DFT results

tetragonal SrAcFeO4 [I4mm], point defect Sn(Fe), 1 in 5 / HSE12s / M_tot per cell: 19 μ_B / highest spin magnetic moment among all atomic sites: 4.090 μ_B
monoclinic Tl2TeCl2Br4 [C2/m], (001) facet, 12.1 Å film / PBEsol / surface formation energy: 0.06 J m⁻²
tetragonal silver indium sulfide, point defect Bi(S), 1 in 16 / PBEsol / M_tot per cell: 0.930 μ_B / highest spin magnetic moment among all atomic sites: 0.242 μ_B
rhombohedral Ta2Co3Au2 [R-3m] / EAM (force field) / c11: 155.4 GPa / c12: 187.9 GPa / c13: 97.47 GPa / c33: 136.8 GPa / c44: 8.40 GPa
cubic TiTaW2 [F-43m] / EAM (force field) / longitudinal wave speed cL in a polycrystal: 4.729 km s⁻¹ / S-wave velocity of the polycrystalline material: 2.521 km s⁻¹ / Debye temperature from elastic constants: 327.3 K
tetragonal SrCa2Ga2 [I4/mmm], (100) facet, 12.1 Å film / vdW-DF / work function: 1.76 eV
Ta5GaB2 [Fmmm], N substituting for B, 1 in 8 / r2SCAN+D3(BJ) / average DOS within approximately ±0.4 eV of the Fermi level: 0.387 states/eV per atom
orthorhombic CaMgTi4O8 [Amm2] / SevenNet-l3i5 (machine-learned potential) / volume: 10.5 A^3/atom
BaInTaO5 [C2/c], neutral Ba vacancy, 32-atom cell / PBEsol / M_tot per cell: 2 μ_B / highest spin magnetic moment among all atomic sites: 0.407 μ_B
triclinic In6Ga2P3As5 [P1], neutral point defect V(Ga) (next to 1 As and 3 P), 32-atom cell, from the pure elements / PET-OMat-S+D3(BJ) (machine-learned potential) / energy of formation: 3.64 eV
hexagonal Cu2Si [P-62m], (10-10) facet, 9.9 Å film / LDA (remark: doubtful: it includes the strain energy of another functional's geometry) / surface formation energy: 1.40 J m⁻²
tetragonal Mg3AgCu2 [P4/mmm], neutral point defect C(i), 24-atom cell, from the pure elements / HSE06 (remark: doubtful: it includes the strain energy of another functional's geometry) / energy of formation: 2.18 eV
tetragonal TiPd5Si [P4/mmm], neutral point defect Pd(Si), 28-atom cell / v2-sregTM / average DOS within approximately ±0.4 eV of the Fermi level: 0.341 states/eV per atom
InGaAs2 [Cmmm] / HSE06 / calculated density: 5.129 g/cc / average nearest-neighbor distance ⟨dNN⟩: 2.512 Å / unit cell dimension a: 9.993 Å / lattice parameter b: 10.41 Å / c-axis length: 4.161 Å / mean interatomic distance between indium and its 4 nearest neighbouring atoms: 2.636 Å
orthorhombic Sr2Cu3O5 [Cmmm] / r2SCAN / average DOS within approximately ±0.4 eV of the Fermi level: 0.257 states/eV per atom
Pb2SeTe [Pmn21], (100) surface, 11.4 Å film / WC / E_vac − E_VBM: 4.61 eV